Simulation summary

1. aqueous cleavage of the Si-O bond of SiH-O at a corner of the cage Si4O6, whose other corners bear H (a cluster model of hydrogen silsesquioxane) by acid hydrolysis with H3O⁺, 3 additional explicit water molecules, 1 M etchant, associative mechanism: B3LYP-D4/C-PCM (remark: this method missed its lab check; probably too high, as the hydronium must stay beside the bond) Gibbs energy rise at 25 °C (between the two points that set ωB97M-V's barrier) 59.0 kJ/mol
2. 4-layer WSe2 slab with the stacking sequence AbA BcB CbC BaB, stacking listed bottom to top, anions in uppercase: rev-vdW-DF2 (remark: not checked against measurements) mean electrostatic potential at layer 2's atoms minus layer 1's (from the bottom) -42.0 mV, mean electrostatic potential at layer 3's atoms minus layer 2's (from the bottom) -1.6 mV, mean electrostatic potential at layer 4's atoms minus layer 3's (from the bottom) -61.2 mV
3. clean Ru(0001), reaction Ru(tmm)(CO)3 → Ru(tmm)(CO)3* (between the inhibitors; Ru(tmm)(CO)3 = tricarbonyl(trimethylenemethane)ruthenium) at a full inhibitor layer of thiophene (bound by thiophene → C4H4S*; 2.5 per nm²), less one molecule per cell,, 1.57 nm² supercell, gas pressure 10 Pa: transition-state theory on optB88-vdW//r2SCAN+rVV10 (remark: not checked against measurements; from a constrained structure, not a true saddle; the product can fall back, so it assumes a further step that takes 1 s; the top may be a constrained point on the way into the layer; with estimated vibrations) log10 of the net rate per site in s⁻¹, ignoring competing reactions (150 °C) 2.1, log10 of the net rate per site in s⁻¹, ignoring competing reactions (250 °C) -1.0, log10 of the net rate per site in s⁻¹, ignoring competing reactions (350 °C) -3.1
4. the gas-phase reaction WMe6 + NH3 → WMe5(NH2) + CH4: transition-state theory on ωB97M(2)//PBE0-D3(BJ) (remark: not checked against measurements; the barrier from the reactants' complex may be much higher) log10 of the rate per molecule in s⁻¹ under 100 Pa of the co-reactant (200 °C) -5.1, log10 of the rate per molecule in s⁻¹ under 100 Pa of the co-reactant (300 °C) -3.9, log10 of the rate per molecule in s⁻¹ under 100 Pa of the co-reactant (400 °C) -3.0
5. non-crystalline In–Ga–Zn oxide with [In]:[Ga]:[Zn] = 2:1:1, In atom (neighbours O at 2.05, 2.07, 2.10, 2.10 and 2.34 Å; nearest metal Ga at 3.12 Å; 5.44 Å from the defect) at an O vacancy (charge +1; the missing O was bonded to 3 In and 1 Zn; nearest metals Zn at 1.9 Å, In at 2.0 Å, In at 2.4 Å, In at 2.7 Å and Zn at 3.5 Å): HSE06 on r2SCAN geometries (remark: not checked against measurements; a learned potential made the glass; this method's Ga and In couplings were 30 to 70% too small in two measured radicals; the isotropic part lacks core polarization; this form is never the stable one in HSE06) isotropic ¹¹⁵In hyperfine coupling 47.2 MHz, principal ¹¹⁵In hyperfine value (smallest in size) 45.4 MHz, principal ¹¹⁵In hyperfine value (middle in size) 45.6 MHz, principal ¹¹⁵In hyperfine value (largest in size) 50.6 MHz
6. C-type Y2O3, interstitial Pt (Pt_{i}): DD-RSH-CAM distance from the Pt atom to its nearest neighbour, O (charge +4) 2.03 Å, distance from the Pt atom to its nearest neighbour, O (charge +2) 2.05 Å, distance from the Pt atom to its nearest neighbour, O (charge 0) 1.95 Å, distance from the Pt atom to its nearest neighbour, O (charge -2) 2.53 Å, distance from the Pt atom to its nearest neighbour, Y (charge -3) 2.47 Å
7. gaseous HfCl4(NCMe)⁻, doublet, anion of: (acetonitrile)tetrachlorohafnium: ωB97X-D3(BJ) highest Hirshfeld spin population on one Cl atom 0.02, Hirshfeld spin population on the acetonitrile ligand 0.82
8. 4H-SiC, interstitial Ti (Ti_{i}), 4H polytype, charge +3, spin 1/2, about Cs symmetry, nucleus: Si with 4 C at 1.77 to 2.13 Å and 1 Ti at 2.23 Å, 2.23 Å from the atom with the most spin: HSE06 (remark: the isotropic part lacks core polarization) isotropic ²⁹Si hyperfine coupling a 6.39 MHz, axial ²⁹Si hyperfine coupling b (A∥ = a + 2b) -4.17 MHz
9. Pca2₁ ZrO2 with 6.25% Si on the cation sites, biaxially strained (-1%) (001) film, one Zr30Si2O64 special quasi-random supercell, monodomain state, direction 1 the long axis and direction 3 the polar axis, with P measured from fluorite: r2SCAN+rVV10 (remark: not checked against measurements) elastic constant C44 77 GPa, elastic constant C55 39 GPa, elastic constant C66 97 GPa
10. gas-phase fragmentation of the SiHF⁻ anion to F⁻ and neutral SiH: ωB97M-V//ωB97X-D3(BJ) (remark: not checked against measurements) dissociation energy at 0 K 3.50 eV
11. aqueous-phase oxidation of Si(SiH3)2(OH)-GeH3 (a model cluster for SiGe) with H2O2 at the Si-Ge bond, reactants plus 3 explicit H2O, etchant conc. 1 M, multistep oxidative route: PBE0-D3(BJ)/SMD//B3LYP-D4 (remark: this method missed its lab check; in ωB97M-V/SMD it lies below a neighboring minimum, so is no barrier from that side) Gibbs energy of the first transition state relative to the separated reactants (Si-O forms and H transfer, 25 °C) 67.0 kJ/mol
12. zinc-blende Si0.5Ge0.5, substitutional Tc on the Si site (Tc_{Si}), ordered alloy, charge state -1: r2SCAN (remark: such values missed their lab check; one k-point can split like atoms by about 0.3 eV) initial-state Ge 2p binding-energy shift from the perfect crystal (mean over 4 atoms 2.4 Å from the defect's centre) -0.87 eV
13. amorphous InGaZnO4 (cooled at 3 K/ps), O atom (bonded to 2 In, 1 Ga and 1 Zn; 3.02 Å from the defect) at an O vacancy holding one H (charge +1; as H on metal; the missing O was bonded to 2 In and 1 Ga; nearest metals Ga at 1.9 Å, In at 2.0 Å, In at 2.4 Å, Ga at 3.3 Å and Zn at 3.4 Å): LAK on r2SCAN geometries (remark: such values missed their lab check; a learned potential made the glass) quadrupole coupling C_Q of ¹⁷O -2.50 MHz
14. hydroxylated m-HfO2(-111) with terminal and bridging OH coverages of 2.3 and 2.3 nm⁻², O atom (in C5H6HfO; bonded to H and Hf, and to Hf of the surface) of the adsorbed product of the step (O)2Hf(C5H5)(NMe2)* + H2O → (O)2Hf(C5H5)(OH)* + HNMe2 (earlier: HfCp(NMe2)3 binds at O-H and loses NMe2 as HNMe2, then the grafted group loses NMe2 as HNMe2 to another O-H), areal coverage of 0.76 per square nanometer: PBEsol ΔSCF on r2SCAN+rVV10 geometries (remark: not checked against measurements; the product may have lower forms) core-level O 1s binding-energy shift (relative to O bonded to 2 H in gaseous H2O) -3.34 eV
15. β-Ga2O3, substitutional Ag on the Ga site (Ag_{Ga}), Ga site with O coordination number 6 and average bond distance 2.00 Å, supercell moment 1 μB for charge -1, 0 μB for charge -2: DD-r2SCAN (remark: such values missed their lab check) vertical emission energy if radiative (electron capture at charge -1) 0.09 eV, vertical photoionization energy (electron release from charge -2) 2.79 eV
16. Cu (Fm-3m), coherent twin boundary on (111), under 3% compressive strain along the plane's normal, counting the work against that constant stress: LDA on r2SCAN geometries (remark: not checked against measurements) fault energy 30.6 mJ/m²
17. aqueous cleavage of the Si-Si bond of Si(OH)-Si at a corner of a ten-atom cage cut from silicon and capped with H, as on a (111) face (a cluster model of silicon) by HF, 3 additional explicit water molecules, 1 M etchant, associative mechanism: r2SCAN-D4/SMD//B3LYP-D4 (remark: this method missed its lab check) Gibbs energy of the reactant complex relative to the separated reactants (25 °C) 15.8 kJ/mol, Gibbs energy of the first intermediate relative to the separated reactants (adduct, 25 °C) 55.8 kJ/mol, Gibbs energy of the second intermediate relative to the separated reactants (with the bond broken and a new group on the center, 25 °C) 78.8 kJ/mol, Gibbs energy of the third transition state relative to the separated reactants (2 H transfers, 25 °C) 72.2 kJ/mol, Gibbs energy of the product complex relative to the separated reactants (25 °C) -57.1 kJ/mol
18. wurtzite AlN co-doped with Ca (4.17% of cation sites) and Sn (4.17% of cation sites), no applied stress, one SQS realization with cell contents Al44Ca2Sn2N48: LDA longitudinal sound speed along c at open circuit 10.16 km/s
19. gas-phase reaction RhCp(C2H4)2 → RhCp(C2H4) + C2H4: a collision-limit estimate on ωB97M-V//PBE0-D3(BJ) (remark: not checked against measurements) log10 of an upper bound on the high-pressure rate constant in s⁻¹ (200 °C) 0.8, log10 of an upper bound on the high-pressure rate constant in s⁻¹ (300 °C) 3.8, log10 of an upper bound on the high-pressure rate constant in s⁻¹ (400 °C) 5.9
20. gas-phase DEA channel Mn(OH)(CO)3 + e⁻ → Mn(OH)(CO)2⁻ + CO: B2GP-PLYP-D3(BJ)//ωB97X-D3(BJ) (remark: not checked against measurements; the double hybrid and the other functionals disagree; a ground state's spin is unsure) thermochemical threshold energy at 0 K 1.13 eV
21. gas-phase reaction SnH3(OMe) → SnH2 + MeOH: ωB97M(2)//PBE0-D3(BJ) (remark: not checked against measurements) activation enthalpy at 298 K (one step) 197.7 kJ/mol
22. low quartz (SiO2), B-F pair (B_{Si}–F_{O}), charge -1, spin 1/2, about C1 symmetry, nucleus: O with 2 Si at 1.60 to 1.65 Å, 1.65 Å from the atom with the most spin, the higher in isotropic coupling's size of 2 such: HSE06 (remark: this charge is never the stable one) isotropic ¹⁷O hyperfine coupling a -61.0 MHz, axial ¹⁷O hyperfine coupling b (A∥ = a + 2b) -5.47 MHz, quadrupole coupling eQVzz/h of ¹⁷O -5.54 MHz, field-gradient asymmetry η 0.15, net spin on the atom (in its Voronoi cell) 0.038 electrons, net s spin on the atom (in its PAW sphere) 0.007 electrons
23. interstitial O in amorphous In-Ga-Zn oxide (In:Ga:Zn = 1:1:2), mean over sites: HSE06 (remark: a learned potential made the glass; not checked against measurements, and a related check on crystals missed) transition level above valence band (0/-2) 1.45 eV
24. gas-phase reaction [Al(SiH3)3]2 → 2 Al(SiH3)3: r2SCAN-D4//PBE0-D3(BJ) (remark: not checked against measurements) dissociation enthalpy at 298 K 132.4 kJ/mol
25. gaseous AlH(nPr)⁻, singlet, anion of: hydrido(propyl)aluminium: ωB97X-D3(BJ) Hirshfeld charge on the Al atom -0.27 e, Hirshfeld charge on the lone H on the central Al -0.27 e, Hirshfeld charge on the propyl ligand -0.46 e
26. the gas-phase dissociation ClF → Cl + F: ωB97M-V//ωB97X-D3(BJ) (remark: not checked against measurements) bond dissociation energy at 0 K 2.65 eV
27. 2H-WS2 (P63/mmc) with As on 6.25% of the S sites (2.3×10²¹ cm⁻³), bulk layered crystal, periodic array of neutral dopants, at the undoped r2SCAN+rVV10 lattice, no spin-orbit coupling: TASK on r2SCAN+rVV10 geometries (remark: the same calculation in HSE06 missed its lab check) calculated change in the band gap on doping (between the host-like band edges) -0.188 eV
28. Ge(100)-(2×1) surface made up of H–Ge–Ge–OH dimers with all OH groups on one side of the row, band of the torsion of OH bonded to Ge (the lower in wavenumber of 2 such; one mode per cell) at the reacting site after the step O-H* + SiMe3(NMe2) → O-SiMe3* + HNMe2, 1.3 nm² supercell: PBEsol (remark: the product may have lower forms) harmonic wavenumber 488 cm-1
29. missing O atom near the interface of an Al2O3 film on Si(001), depth 6.7 Å in a-Al2O3 from interface 1, top Si(001) face/Al2O3, site bound to 3 Al: TASK (remark: one site in one model; a metastable level in HSE06; includes a wider rearrangement of the stack; not converged with the cell's size; the same calculation in HSE06 missed its lab check) transition level above valence band of Si (+1/0) 0.50 eV
30. gaseous As(OMe), name: methoxoarsenic: ωB97M-V//ωB97X-D3(BJ) As 4p share of the orbital emptied by vertical ionization 80 %, O 2p share of the orbital emptied by vertical ionization 17 %, root-mean-square radius of the orbital emptied by vertical ionization 1.6 Å
31. cleavage of the Si–O bond by HCl in water for the SiF3-OSi(OH)3 cluster model of SiO2, 3 more waters included explicitly, 1 mol dm⁻³ etchant with its components already associated, proceeds associatively: ωB97M-V/SMD//B3LYP-D4 (remark: this method missed its lab check) electronic energy of the product complex relative to the separated reactants -13.3 kJ/mol
32. zinc blende AlN with Nd on 16.7% of the cation sites, stress-free, one quasi-random Al40Nd8N48 cell: r2SCAN+rVV10 volume per cation site 23.39 Å³